Calculations on Ti4InAs3 (P63/mmc) (+3% biaxial strain in the (11-20) plane) with rSCAN yield a density of states N(E) averaged over approximately E<sub>F</sub> ± 0.4 eV of 0.665 states/eV per atom.